DFT results

When a missing N atom near the SiO2-on-Si3N4 interface (5.0 Å into the amorphous Si3N4 from interface 2, at a site bonded to 3 Si) is calculated with r²SCAN (remark: one site in one model; shallow levels aren't counted), the thermodynamically stable charge state with EF at the valence band maximum of amorphous Si3N4 is 1 e and the stable charge state with the Fermi level at the conduction band minimum of a-Si3N4 is -1 e.